Simulation summary

rev-vdW-DF2 gives intralayer Ti interstitial in free-standing monolayer 2H-MoSe2 (remark: the same atoms are lower as another defect; such values missed their lab check) a (+1/0) thermodynamic transition level above the valence band edge of -0.01 eV, a (+1/0) thermodynamic transition level below the conduction band edge of 1.50 eV, a charge-state transition energy E(+1/0) on the absolute vacuum scale of -5.54 eV, a (0/−1) thermodynamic transition level above the valence band edge of 1.56 eV, a (0/−1) thermodynamic transition level below the conduction band edge of -0.06 eV and a charge-state transition energy E(0/-1) on the absolute vacuum scale of -3.98 eV.
PW6B95-D3(BJ)//ωB97X-D3(BJ) predicts that the gas-phase reaction Ru(EtCp)2 + Si(OH)(NH2)3 → Ru(OSi(NH2)3)(EtCp) + EtCpH (second reactant: a molecular model of a silanol on nitride; surface modeled: silicon nitride; EtCpH: 1-ethylcyclopentadiene) (remark: not checked against measurements; the new group bends back onto the metal, which a surface may not allow) has a heat of reaction ΔH at 298 K of 201.7 kJ mol⁻¹.
GGA-PBEsol gives Ta [Im-3m, cubic] (compression ∥ [100], all other σ_ij = 0) a true compressive stress at 0.8% compression of 1.27 GPa, a true compressive stress at 2% compression of 3.24 GPa, a true compressive stress at 4% compression of 6.32 GPa, a true compressive stress at 6% compression of 7.73 GPa, a true compressive stress at 8% compression of 9.86 GPa and a true compressive stress at 10% compression of 13.5 GPa.
CCSD(T)//ωB97X-D3(BJ) predicts that the addition reaction MoO2Br2 + NH3 → Mo(NH2O)(OH)Br2 in the gas phase (remark: not checked against measurements; part of the path wasn't followed, so the barrier may be higher; its basis overbinds saddles with such heavy atoms, so the barrier is probably too low) has a H(TS) − H(separated reactants) at 298 K for triplet step 2 of 2 of 320.2 kJ mol⁻¹.
r²SCAN+rVV10 gives a free-standing Hf0.5Zr0.5O2 slab (parent phase: polar orthorhombic Pca21, orientation: (101), cation layers: 8) (polar axis c, Hf and Zr in alternate planes, with 1 × (O²⁻ added on the positive face and O²⁻ taken off on the negative face) per 37 Å² cell) (remark: not checked against measurements; it may have no barrier to the lower form; only metastable) an electron potential energy in vacuum outside the positive polar surface minus that outside the negative one of 2.43 eV and an ionization energy shift with respect to the bare film (referenced to the bulk band edge, average of both faces) of -0.34 eV.
rev-vdW-DF2 predicts that the reaction step from RuCl2(CO)3* and AlH3* to RuCl(CO)3* and AlH3Cl* on the Ru(0001) facet (remark: the saddle has no imaginary mode on a rigid slab; the saddle is mainly another motion than the bond's breaking) has a length of the breaking Ru-Cl bond in the transition state of 3.00 Å, a Cl–Al distance in the transition state, forming bond of 2.57 Å, a net atomic Bader charges summed over the adsorbate in the transition state of -0.90 e and a zero-point energy correction to the forward activation energy of -0.02 eV.
r²SCAN+rVV10 gives a free-standing (110) film of 4 cation layers cut from rutile (P42/mnm) TiO2 (2×1 cell, with 2 HCl taken up on each face per 38 Å² cell) (remark: not checked against measurements) a surface formation energy (mean of both faces, relative to the crystal and free HCl at 0 K) of -0.1 J m-2 and a ΔE per adsorbed HCl with respect to the clean film (negative when adsorption is favored) of -1.099 eV.
r²SCAN+rVV10 gives La-substituted wurtzite AlN (8.33% cation-site substitution) ((0001) film, ε_xx = ε_yy = -2%, single SQS cell (Al44La4N48)) a cell volume per cation of 21.60 Å3, a c/a ratio of 1.649, a mean u parameter of 0.3769 and a half the trace of the in-plane stress tensor (tensile positive) of -8.7 GPa.
rev-vdW-DF2 predicts that the CH3C(ads) layer on TaN(10-11) (ε phase, N-term.) (slab cell with a surface area of 1.12 nm²) (remark: the surface itself rearranges; a forced packing, past saturation) has a work function at a coverage of 11.6 per nm² of 3.07 eV and a Bader net charge per adsorbed species (mean) at 11.6/nm² of -0.28 e.
r2SCAN meta-GGA predicts that the hydrogen-aluminum pair (H_i–Al_Si) in 4H-SiC (ground-state structure at each charge state q) (remark: the pair may not be bound; not checked against measurements) has a (0/−2) thermodynamic transition level above the valence band edge of 2.14 eV, a pressure coefficient of ε(0/-2) − E_V of 0 meV/GPa and a pressure dependence of the (0/-2) level depth below E_C, d(E_C − E_T)/dP of 2 meV/GPa.
BEEF-vdW on rev-vdW-DF2 geometries gives an ordered monolayer of the aminosilane C8H21NSi (O-H* + R-SiMe2(NMe2) → O-SiMe2R* + HNMe2, R = butyl) on α-quartz SiO2(0001) with 9.7 geminal silanols per nm² (1.95 molecules per nm², 2 per cell) (remark: this kind of calculation missed its lab check; such changes were mostly too negative) a surface-dipole contribution to the work function change on coating (vacuum-level step, no band bending) of -0.85 eV.
HSE06 + Boltzmann transport with a constant mean free path predicts that AuSb2 [Pa-3, cubic] (r2SCAN lattice parameters and atomic positions) (remark: not checked against measurements) has a transverse ordinary magnetoresistance Δρ/ρ_0 (three-axis mean, B × mean free path = 100 T·nm) of 1.8 %, a transverse ordinary magnetoresistance Δρ/ρ_0 (three-axis mean, B × mean free path = 1000 T·nm) of 41 %, an orbital contribution to the longitudinal magnetoresistance at Bλ = 100 T nm, averaged over x, y and z of 1.0 % and an orbital contribution to the longitudinal magnetoresistance at Bλ = 1000 T nm, averaged over x, y and z of 24 %.
scalar-relativistic MP2 predicts that a pair of neutral Ca and Zn atoms in vacuum (lowest-energy state found, zero impact parameter, as a function of c.m. collision energy) (remark: not checked against measurements) has a closest-approach distance at 1 eV of 2.505 Å, a closest-approach distance at 3 eV of 2.119 Å, a closest-approach distance at 100 eV of 0.969 Å, a closest-approach distance at 300 eV of 0.722 Å and a closest-approach distance at 1000 eV of 0.517 Å.
RPBE-D3//r²SCAN+rVV10 predicts that Cl adatom on clean α-Al2O3(1-102) (adsorbate surface density 0.82 × 10¹⁸ m⁻²) (remark: not checked against measurements) has an adsorbate binding energy E_b (more negative = stronger binding) of -1.47 eV and an adsorption energy E_ads, with ½ E(Cl2) as the adsorbate reference of -0.17 eV.
r2SCAN meta-GGA gives a Ga atom (bonded to 4 O; 2.24 Å from the defect) at an O vacancy holding one H (charge +1; as H on metal; the missing O was bonded to 1 In, 1 Ga and 2 Zn; nearest metals In at 1.9 Å, Zn at 2.0 Å, Zn at 2.1 Å, Ga at 2.2 Å and Ga at 3.6 Å) in amorphous indium gallium zinc oxide with an atomic ratio of In:Ga:Zn = 2:1:1 (remark: not checked against measurements; a learned potential made the glass; without the cell's charged background, about 0.2 eV higher per unit of positive charge; with the core hole its sign may differ) an initial-state contribution to the Ga 1s binding energy shift from the average over Ga atoms in the defect-free film of -0.19 eV and an initial-state contribution to the Ga 1s binding energy shift, referenced to the same atom with no defect present of -0.12 eV.
B2GP-PLYP-D3(BJ)//ωB97X-D3(BJ) gives the gas-phase dissociative electron attachment e⁻ + SiMe2I2 → SiMeI2 + CH3⁻ (remark: not checked against measurements) a thermochemical reaction threshold ΔE(0 K) of 3.73 eV.